Simulation summary

vdW-DF3-opt2 gives zinc phosphorus triselenide (space group No. 12) an atomic volume of 22.9 Å^3/atom. r2SCAN gives the Ca-Pd-Ag compound Ca₃Pd₁₂Ag (space group No. 47) an atomic volume of 16.6 Å^3/atom. r2SCAN predicts that Cs2Sc9Te12 (space group P-31m) has an atomic volume of 32.2 Å^3/atom. r2SCAN gives CsLuSc₂Hf₂N₆ (space group No. 164) an atomic volume of 13.6 Å^3/atom.